Calculated properties

* amorphous In-Ga-Zn oxide (In:Ga:Zn = 2:1:2), O atom (bonded to 1 In, 1 Ga and 2 Zn; 2.85 Å from the defect) at an O vacancy with one H 3.5 Å away (charge -1; as H on metal; the missing O was bonded to 2 In and 1 Zn; the metals nearest to the vacant site are In at 1.6 Å, Zn at 1.7 Å, Zn at 1.8 Å, In at 3.6 Å and Zn at 4.0 Å): r²SCAN (remark: such values missed their lab check; a learned potential made the glass; metals trap two of the electrons, and in HSE06 such forms are almost never as stable as charge +1) C_Q(¹⁷O) 1.70 MHz, electric field gradient asymmetry parameter 0.64
* aminated monoclinic HfO2(001) with 3.8 bridging NH2 and 3.8 bridging OH per square nanometre, band of the scissor of NH2 bonded to two Hf (one mode per cell) at the reacting site after the step N-H* + MoO2Cl2 → N-MoO2Cl* + HCl, 1.1 nm² cell: PBEsol (remark: not checked against measurements; the product may have lower forms) IR band intensity per simulation cell (electric field along the surface normal) 12 km/mol